When the (001) surface plane of HfCrAl4 (space group Pmma) (thickness t = 19.7 Å) is calculated with r2SCAN meta-GGA, the mean distance to the nearest neighbour is 2.564 Å, the distance between the film's outermost nuclei is 17.48 Å and the shortest distance between two atoms is 2.353 Å.